B2GP-PLYP-D3(BJ)//ωB97X-D3(BJ) run on gaseous AlMe(Me-amd), name: (N,N'-dimethylacetamidinato)(methyl)aluminium (remark: not checked against measurements) finished: vertical ionization energy = 5.93 eV, adiabatic ionization energy = 4.86 eV, vertical electron affinity = -0.02 eV, adiabatic electron affinity = 0.30 eV, anion vertical detachment energy = 0.66 eV
transition-state theory on ωB97M-V//r2SCAN+rVV10 run on amorphous Si3N4 with 4.3 NH2 and 4.3 NH per nm², SiH2I2 adsorbed, 1.16 nm² cell, gas at 10 Pa (remark: not checked against measurements; one patch of a glass that a learned potential made; the adsorbed molecule has a nearly broken bond; the slab has a lower form) finished: log10 of the equilibrium fractional coverage by the intact molecule, ignoring reactions (250 °C) = -3.9
transition-state theory on HSE06-D3(BJ)//r2SCAN+rVV10 run on amorphous SiO2 surface with an OH density of 4.1 nm⁻², MoCl5 adsorbed on a full inhibitor layer of tris(dimethylamino)(methyl)silane (bound by SiMe(NMe2)3 + H* → SiC5H15N2* + C2H7N; 1.4 per nm²), less one molecule per cell,, 1.45 nm² cell (remark: not checked against measurements; one patch of a glass that a learned potential made; the slab has a lower form; with estimated vibrations) finished: Arrhenius activation energy of molecular desorption (400 °C) = 1.28 eV, log10 of the rate constant of molecular desorption in s⁻¹ (250 °C) = 6.0, log10 of the rate constant of molecular desorption in s⁻¹ (400 °C) = 8.8, log10 of the rate constant of molecular desorption in s⁻¹ (550 °C) = 10.5
r2SCAN+rVV10//rev-vdW-DF2 run on surface-bound SiCl2F on (10-11)-oriented hexagonal MoSi2 with silicon termination (remark: the same calculation in rev-vdW-DF2 missed its lab check) finished: formation energy (against HF(g), SiH4(g), HCl(g) and H2(g)) = -3.73 eV
r2SCAN meta-GGA run on low-density amorphous InGaZnO4 (5.53 g/cm³), O atom (neighbours Ga at 1.80 Å (which has 4 O), Zn at 1.98 Å (4 O), In at 2.06 Å (3 O); 1.76 Å from the defect) at an O vacancy (charge +1; the missing O was bonded to 3 In and 1 Ga; nearest metals Ga at 2.2 Å, In at 2.3 Å, In at 2.4 Å, In at 2.8 Å and In at 3.0 Å) (remark: not checked against measurements; a learned potential made the glass; this form is never the stable one in HSE06) finished: isotropic ¹⁷O hyperfine coupling = -31.6 MHz, principal ¹⁷O hyperfine value (smallest in size) = -19.0 MHz, principal ¹⁷O hyperfine value (middle in size) = -19.3 MHz, principal ¹⁷O hyperfine value (largest in size) = -56.5 MHz
PBEsol on r2SCAN geometries run on tungsten carbide WC (space group P-6m2, No. 187), Mn solute, rich limits set by the pure elements or spontaneous vacancies, ignoring other compounds (remark: not checked against measurements) finished: equilibrium activation energy of diffusion as an interstitial, from its most stable site (W-rich) = 8.20 eV, equilibrium activation energy of diffusion as an interstitial, from its most stable site (C-rich) = 8.69 eV
r2SCAN-D4//ωB97X-D3(BJ) run on gas-phase dissociative ionization e⁻ + In(hfac) → In + hfac⁺ (rearranged) + 2 e⁻, hfac: hexafluoroacetylacetonato (remark: not checked against measurements) finished: thermochemical threshold energy at 0 K = 14.34 eV
r2SCAN meta-GGA run on Al (space group Fm-3m, No. 225), interstitial-substitutional H-S pair, with S replacing Al and displaced from the ideal lattice site,, 108-site supercell, 4.40 Å apart, sharing 1 host neighbour, H beside 4 Al, S beside 4 Al finished: displacement of S off the lattice site = 0.67 Å
r2SCAN+rVV10 run on atomic Cl adsorbed on Ge(100)-(2×1), with one Cl on each dimer atom, coverage 0.78 per nm² (remark: not checked against measurements; a self-trapped state could be lower; the gap nearly closes, so it's sensitive to the cell and method; a bond of the surface opens) finished: adsorption energy (negative if bound) = -1.58 eV, adsorption energy (against half a free Cl2 molecule) = -0.27 eV
LAK + Landauer transport run on Si-terminated fluorite NiSi2(111) / 7 atomic planes of N-terminated rock-salt TaN(111) / Si-terminated fluorite NiSi2(111) junction, listed from the bottom up, matched at 3:4:3 surface cells, strained by up to 3%, each crystal's close-packed rows turned from the last one's by 30° then 30°, the two leads aligned (remark: the same calculation in r2SCAN missed its lab check on sharp joins of pure metals; an idealized interface) finished: specific resistance = 9.07 fΩ m², mean electron reflection probability = 85.3 %, Landauer conductance per area = 0.09404 ×10¹⁵ S/m²
r2SCAN+rVV10 run on one Li atom on free-standing monolayer 1T-ZrS2 with two S vacancies, one in each face and as close as they can be, at the transition state for passing through finished: distance from the sheet's mid-plane = 0.24 Å, Bader charge of Li = 0.88 e, shortest Li-S distance = 2.31 Å, shortest Li-Zr distance = 2.86 Å, deformation energy of the sheet = 1.85 eV
CCSD(T)//ωB97X-D3(BJ) run on gas-phase dissociative electron attachment e⁻ + BCl3(SMe2) → BCl3⁻ + Me2S (remark: not checked against measurements) finished: thermochemical threshold energy at 0 K = 0.16 eV
r2SCAN + SOC run on barium silver germanide BaAg2Ge2 (space group I4/mmm, No. 139), r2SCAN structure finished: product ρλ of resistivity and mean free path (constant mean free path, along a) = 18.3 ×10⁻¹⁶ Ω m², product ρλ of resistivity and mean free path (constant mean free path, along c) = 11.6 ×10⁻¹⁶ Ω m², product ρλ of resistivity and mean free path (constant mean free path, from the conductivity's mean over directions) = 15.3 ×10⁻¹⁶ Ω m²
PBEsol on r2SCAN+rVV10 geometries run on a free-standing (101) film of 6 cation layers cut from tetragonal (P42/nmc) HfO2, indexed on a 3.6 × 3.6 × 5.2 Å cell, bare, doped with 1 La for Hf and 1 F for O per 45 Å² cell, dopants in the outermost cation layer (remark: not checked against measurements; the doped film is only metastable) finished: solution energy (taking up hexagonal La2O3 and HF and giving off monoclinic HfO2 and H2O) = -2.750 eV per La, change on doping in the vacuum-level step (face near the dopants minus far face) = -0.48 eV
r2SCAN + Landauer transport run on Si-terminated fluorite CoSi2(111) joined to a like-terminated fluorite CoSi2(111) slab through 3.3 × 10¹⁴ atoms cm⁻² of carbon, listed from the bottom up, close-packed rows parallel, the two leads aligned (remark: this method missed its lab check on sharp joins of pure metals; an idealized interface; a lower structure may exist) finished: specific resistance = 1.17 fΩ m², mean electron reflection probability = 49.2 %, Landauer conductance per area = 0.4208 ×10¹⁵ S/m²
ωB97M-V//ωB97X-D3(BJ) run on gaseous ScEtCl, name: chloro(ethyl)scandium (remark: not checked against measurements) finished: adiabatic electron affinity = 0.98 eV
HSE06 hybrid DFT run on sinoite (Si2ON2), Cl substitutional on O (Cl_{O}) (remark: the carriers may be the host's own; the host's gap may be too narrow; this method missed its lab check) finished: transition level above valence band (+1/-1) = 4.04 eV, transition level below conduction band (+1/-1) = 2.55 eV
r2SCAN meta-GGA run on alpha-Al2O3 (space group R-3c, No. 167), F substitutional on O (F_{O}), charge -1 (remark: such values missed their lab check, which had only other elements) finished: initial-state Al 2p binding-energy shift from the perfect crystal (one atom 1.6 Å from the defect's centre) = -0.38 eV, initial-state Al 2p binding-energy shift from the perfect crystal (one atom 1.8 Å from the defect's centre) = -0.24 eV, initial-state Al 2p binding-energy shift from the perfect crystal (one atom 2.2 Å from the defect's centre) = -0.44 eV, initial-state Al 2p binding-energy shift from the perfect crystal (one atom 2.4 Å from the defect's centre) = -0.90 eV, initial-state Al 2p binding-energy shift from the perfect crystal (one atom 2.9 Å from the defect's centre) = -0.38 eV, initial-state Al 2p binding-energy shift from the perfect crystal (one atom 3.6 Å from the defect's centre) = -0.70 eV
ωB97M-V//ωB97X-D3(BJ) run on the gas-phase dissociation Zr(vinyl)(OMe)3⁻ → Zr(OMe)3 + C2H3⁻ (remark: not checked against measurements; the ion is at best metastable) finished: dissociation energy at 0 K = 2.43 eV
scalar-relativistic r2SCAN run on O–O pair (neutral atoms, isolated), lowest electronic state found, spin-unrestricted (remark: the basis may hold a barely bound electron too tightly) finished: expectation value of S² (0.7 Å apart) = 2.00
RPBE on r2SCAN geometries run on TiSi2 (space group Fddd), dissolved Fe, rich limits set by the pure elements or spontaneous vacancies, ignoring other compounds (remark: not checked against measurements) finished: equilibrium activation energy of diffusion as an interstitial, from its most stable site (Ti-rich) = 2.18 eV, equilibrium activation energy of diffusion as an interstitial, from its most stable site (Si-rich) = 2.84 eV
ωB97M-V//ωB97X-D3(BJ) run on gaseous FeBr(CO)⁺, cation of: bromo(carbonyl)iron finished: ground-state spin multiplicity = 5
r2SCAN meta-GGA run on wurtzite AlN (space group P63mc), Sc on Al's site next to interstitial H, charge +1, Cs symmetry, atom: the defect's H, with 1 N as neighbours finished: distance H···N (to the nearest acceptor that the N-H faces) = 2.14 Å, distance N···N (to the nearest acceptor that the N-H faces) = 2.86 Å, angle N-H···N (to the nearest acceptor that the N-H faces) = 125 degrees
HISS run on one added water molecule (whole or as two hydroxyls) in amorphous In-Ga-Zn oxide (In:Ga:Zn = 1:2:1), at a site beside a void where it rests at charge 0 as two hydroxyls, with O bonded to Ga at 1.92 Å, Ga at 2.03 Å, and O bonded to Ga at 1.92 Å, Ga at 2.03 Å, Fermi level at the conduction band minimum, against water vapour (remark: a learned potential made the glass; not checked against measurements, and a related check on crystals missed; without dispersion; one site in one model; includes a lasting rearrangement of the glass) finished: formation energy (charge 0) = -0.79 eV